We ran r2SCAN+rVV10 on BaGe2Te2F2 (R3m) and found that its magnetic moment per atom is 0.0 μB per atom. We ran optB86b-vdW on GeTe (I4mm) and found that its magnetic moment per atom is 0.0 μB per atom.